Simulation summary

Ta3Nb2Fe (space group Cmmm), spins alternating (001) planes by r²SCAN -> density 12.86 g/cm³, mean distance to the nearest neighbour 2.754 Å
Ta₂WGe₂ (tantalum tungsten germanide) (space group P4/mbm, tetragonal), under biaxial strain of +3% in the (001) plane by r²SCAN+SOC -> density of states within about 0.2 eV of the Fermi level 0.543 states/eV per atom, energy relative to the unstrained cell 27.58 meV/atom, mean in-plane stress, positive in tension 8.592 GPa
intermetallic Nb₃In (space group P4/mmm, tetragonal) by r²SCAN -> elastic constant C33 193.0 GPa, elastic constant C44 66.37 GPa, Poisson's ratio (Hill average) 0.321, longitudinal speed of sound in a polycrystal 5.157 km/s, transverse speed of sound in a polycrystal 2.646 km/s, elastic Debye temperature 331.5 K
Cu2CdGeSe2Te2 (space group Fmm2), -0.8% uniaxial strain along [100] by BEEF-vdW -> volume 27.4 Å³ per atom
intermetallic Co₂NiAgAl₄ (space group Pmm2, orthorhombic) by GGA-PBEsol -> transverse speed of sound in a polycrystal 3.331 km/s, elastic Debye temperature 477.6 K
CuAgAs₂O₄ (space group P1, triclinic) by B1WC -> theoretical band gap 3.31 eV
Sb₄S₃Se₃, isolated sheet, both in-plane lattice constants changed by +2% by HSE06@PBE -> theoretical band gap 1.54 eV
intermetallic Ta₄Pd (space group I4/m, tetragonal), external pressure of 5 GPa by r²SCAN -> lattice constant a 7.123 Å, lattice constant c 3.357 Å, density 16.19 g/cm³, mean distance to the nearest neighbour 2.795 Å, shortest distance from Ta to its first shell of neighbours 2.788 Å, longest distance from Ta to its first shell of neighbours 3.357 Å
Cu2InO4 (space group I41/a) by MACE-MPA-0 (machine-learned potential) -> formation energy -1.05 eV per atom
3R-AgGaO₂, uniaxially strained by +1.6% along [0001] by DFT-LDA -> mean electron effective mass 0.34 electron masses
RuCo2Ir2ZnGa2 (space group P4mm) by HSE -> formation energy -0.31 eV per atom
TiSi (space group Cmmm), +1% uniaxial strain along [001] by MACE-MPA-0 (machine-learned potential) -> energy relative to the unstrained cell 0.510 meV/atom, uniaxial stress, positive in tension 1.114 GPa
Ge5SiC4 (space group Imm2), at 3 GPa by GGA-PBEsol -> density of states within about 0.2 eV of the Fermi level 0.268 states/eV per atom
CuAgAl₂S₃Te (space group Pm, monoclinic) by HSE -> formation energy -0.71 eV per atom
SiCl₄ (space group C2/c, monoclinic) by HSE06+D3 -> onset of strong absorption (10 per μm) 7.910 eV, reflectance at 589 nm 5.256 %, refractive index at 589 nm 1.595, extinction coefficient at 589 nm 0.000, refractive index at 193 nm 1.799, extinction coefficient at 193 nm 0.000
AgCl (silver chloride) (space group R3m, rhombohedral) by DD-r²SCANH -> theoretical band gap 3.45 eV [measured: AgCl (face-centred cubic, Fm-3m): band gap 3.3 eV]
MgSc₂HfO₆ (magnesium scandium hafnium oxide) (space group R-3, rhombohedral) by SevenNet-l3i5 (machine-learned potential) -> bulk modulus 118 GPa
intermetallic Fe₂Co₃Pt₂Ni (space group Amm2, orthorhombic) by PBEsol+DMFT -> largest lasting moment of a d shell in the paramagnet 2.405 μB, largest instantaneous moment of a d shell 2.672 μB
intermetallic Zr₂HgSn (space group P4/mmm, tetragonal) by HSE -> theoretical band gap 0.00 eV
intermetallic Mn₇Ga (space group I4/mmm, tetragonal) by GGA-PBEsol -> formation energy 0.00 eV per atom
Ni5GaP (space group P4/mmm), +2% biaxial strain in the (100) plane by GGA-PBEsol -> volume 11.4 Å³ per atom
intermetallic CaLiGa₃ (space group I-4m2, tetragonal), same cell size and shape as CaZnGa₃ by r²SCAN -> density of states within about 0.2 eV of the Fermi level 0.323 states/eV per atom, shear modulus (Hill average) 38.95 GPa, Young's modulus (Hill average) 94.99 GPa, elastic constant C11 110.7 GPa, elastic constant C12 17.50 GPa, elastic constant C13 36.14 GPa
BaCaAl₂O₅ (barium calcium aluminum oxide) (space group Cm, monoclinic) by GGA-PBEsol -> theoretical smallest direct gap 2.916 eV
Sn₅C₄O (space group Immm, orthorhombic) by r²SCAN+SOC -> density of states within about 0.2 eV of the Fermi level 0.135 states/eV per atom